DFT results

1. CsVOBrCl3 (space group P1), -1% biaxial strain in the (100) plane: r²SCAN (remark: doubtful) ε(0) 6.3
2. Mg4TeSe3 (space group P63mc): PBEsol+D3 (remark: doubtful: it includes the strain energy of another functional's geometry) ΔH_f -1.13 eV/atom
3. NaLiSrBr4 (space group Cm), at 3 GPa: r²SCAN (remark: without LO-TO splitting) highest-frequency Γ mode without LO–TO splitting 271 1/cm
4. orthorhombic In2CaTe4 (space group No. 66): HSE03+SOC calculated direct band gap 1.578 eV
5. cubic CuAg (space group No. 221): SCAN+rVV10 DOS within ~0.2 eV of E_F 0.276 states/eV per atom, Fermi velocity averaged over the Fermi surface 13.13 10⁵ m/s
6. trigonal SnGeSi4 (space group No. 156), under 2 GPa: optB88-vdW calculated direct band gap 0.348 eV
7. cubic CoFeNbSi (space group No. 216): PET-OMat-S (machine-learned potential) minimum optical phonon frequency ω_min at the Γ point (imaginary modes negative) 207.9 1/cm
8. tetragonal InZn5Ge (space group No. 123): PBEsol ΔH_f 0.14 eV/atom
9. hexagonal MoN2 (space group No. 187), under 5 GPa: PBEsol (remark: without LO-TO splitting) highest-frequency Γ mode without LO–TO splitting 1128 1/cm
10. HfTiMoPt (space group P4mm): LDA DOS within ~0.2 eV of E_F 0.665 states/eV per atom, Fermi velocity averaged over the Fermi surface 3.487 10⁵ m/s
11. monoclinic Cd2ZnC3N6 (space group No. 12), under biaxial strain of +2% in the (010) plane: HSE06+BSE lowest direct exciton binding energy 0.569 eV, index of refraction n at a wavelength of 589 nm accounting for electron-hole attraction 2.186
12. orthorhombic MnWO4 (space group No. 65): PBEsol+SOC net magnetic moment μ 0.00 Bohr magnetons per atom
13. trigonal AlB5N6 (space group No. 156), under 10 GPa: PBEsol (remark: without LO-TO splitting) highest-frequency Γ mode without LO–TO splitting 1277 1/cm
14. monoclinic Zn2La2AsP (space group No. 12): LDA (remark: doubtful: it includes the strain energy of another functional's geometry) ΔH_f -0.89 eV/atom
15. ZrIr2Zn (space group P4/mmm): vdW-DF3-opt1 minimum optical phonon frequency ω_min at the Γ point (imaginary modes negative) 116.6 1/cm
16. tetragonal RuWVTa (space group No. 99), uniaxially strained by -4.5% along [110]: MS0 DOS within ~0.2 eV of E_F 0.407 states/eV per atom, Fermi velocity averaged over the Fermi surface 3.791 10⁵ m/s, strain energy 29.80 meV atom⁻¹, uniaxial tensile stress (negative in compression) -13.76 GPa
17. hexagonal AlNaAsH (space group No. 186), uniaxially strained by +2% along [11-20]: WC strain energy 1.832 meV atom⁻¹, uniaxial tensile stress (negative in compression) 1.643 GPa
18. tetragonal GaHg2Y3 (space group No. 123), at the lattice parameters of Y3Au2Ga: HSE12s (remark: without LO-TO splitting) highest-frequency Γ mode without LO–TO splitting 174 1/cm
19. rhombohedral TiMn2CdO6 (space group No. 146), at the lattice parameters of CdMn2SnO6: MACE-MPA-0 (machine-learned potential) minimum optical phonon frequency ω_min at the Γ point (imaginary modes negative) 101.0 1/cm
20. tetragonal CuZr2As4 (space group No. 115), under biaxial strain of +1.5% in the (001) plane: MACE-MPA-0 (machine-learned potential) (remark: without LO-TO splitting) highest-frequency Γ mode without LO–TO splitting 214 1/cm
21. RbTaOI4 (space group C2): MVS average electron effective mass 1.51 m0
22. rhombohedral RuLaBa2O6 (space group No. 148), +2% strain along the [11-20] axis, no transverse cell relaxation: r²SCAN (remark: not the ground state) net magnetic moment μ 0.30 Bohr magnetons per atom
23. tetragonal CrRbSe2 (space group No. 119): SevenNet-0 (machine-learned potential) (remark: doubtful: it relaxed to a cell whose proportions differ from the given one's by over 8%) minimum optical phonon frequency ω_min at the Γ point (imaginary modes negative) 52.58 1/cm
24. rhombohedral In2MgSiO6 (space group No. 148): HSE06 ΔH_f -2.13 eV/atom